First-principles data

Compound, Space group, Theory, Result
SrCoZn, Imma, DFT-r2SCAN, imaginary dielectric function ε_2 (interband only) at 0.5 eV 43; imaginary dielectric function ε_2 (interband only) at 0.75 eV 45; imaginary dielectric function ε_2 (interband only) at 1 eV 33; imaginary dielectric function ε_2 (interband only) at 1.25 eV 23; imaginary dielectric function ε_2 (interband only) at 1.5 eV 20; imaginary dielectric function ε_2 (interband only) at 2 eV 17
TmRbO₂, R3̄m, DFT-r2SCAN, electron DOS mass m_de 1.3 m_e; effective density of states for electrons at room temperature 3.7e+19 cm^-3; gap to the next-higher conduction band 2.66 eV; effective mass of holes 2.0 m_e; density-of-states mass m_d* for holes 6.7 m_e; 300 K effective density of valence-band states N_V 4.4e+20 cm^-3
TlRbGe₂Cl₆, C2/c, r2SCAN+rVV10, electric field gradient V_zz at Rb -2.72 ×10²¹ V/m²; rubidium electric field gradient (EFG) asymmetry parameter 0.61; size of the Rb NMR quadrupolar coupling C_Q 8.78 MHz; highest-frequency Rb NQR line 4.65 MHz; electric field gradient V_zz at Tl 3.89 ×10²¹ V/m²; thallium electric field gradient (EFG) asymmetry parameter 0.26
PuFr₂Cl₆, P3̄m1, r2SCAN+U, number of electrons in occupied 6d states per Pu atom 2.3; number of electrons in occupied 5f states per Pu atom 4.8; occupied Pu 5f band centre relative to the VBM -1.43 eV; number of electrons in occupied 3p states per Cl atom 5.4; occupied Cl 3p band centre relative to the VBM -1.27 eV
C₁₈H₁₈CuN₈O₁₆, P1̄, r2SCAN+rVV10, electron DOS mass m_de 9.6 m_e; effective density of states for electrons at room temperature 7.4e+20 cm^-3; splitting between the lowest CB and the next like-spin CB 0.29 eV; ΔE from CBM to opposite-spin CBM 0.30 eV; effective mass of holes 5.9 m_e; density-of-states mass m_d* for holes 3.2 m_e
IrLiKCl₆, P3̄1c, r2SCAN+rVV10, shortest Ir–Cl distance 2.33 angstrom; shortest Li–Cl distance 2.51 angstrom; shortest K–Cl distance 3.07 angstrom
Sc2PdGa2, P4/mbm, DFT-r2SCAN, imaginary dielectric function ε_2 (interband only) at 3 eV 11; imaginary dielectric function ε_2 (interband only) at 5 eV 7.6
WLa₃O₆Cl₃, P6₃/m, DFT-r2SCAN, K/μ 1.87; speed of sound (longitudinal) 5.15 km/s; transverse sound velocity 2.88 km/s; average sound speed v_avg 3.20 km/s; Θ_D 377 K; minimal lattice thermal conductivity (k_min) 0.95 W/m·K
CrSbO₄, P2₁/c, DFT-HSE06, max abs(m) in Cr atomic spheres 2.46 Bohr magnetons
Ga₂RuY, Pnma, DFT-r2SCAN, product of resistivity and electron mean free path along the least favourable axis 93.0 ×10⁻¹⁶ Ω m²
InYBaO₄, P2₁/c, DFT-r2SCAN, bulk modulus K 126 GPa
AlPdIrZr, F4̄3m, DFT-r2SCAN, density of states at the Fermi level with spin-orbit coupling 0.51 per eV per atom